Sr2CrVO6 (space group Fm-3m, No. 225) / derived from Berry phases for the Born charges (r²SCAN+U) / maximum principal-axis Born charge Z* for V 8.70 e
FeVO4 (space group C2/m, No. 12) / derived from Berry phases for the Born charges (r²SCAN+U) / maximum principal-axis Born charge Z* for V 7.73 e
VO2(M1) (space group P21/c) / derived from Berry phases for the Born charges (r²SCAN+U) / maximum principal-axis Born charge Z* for V 8.41 e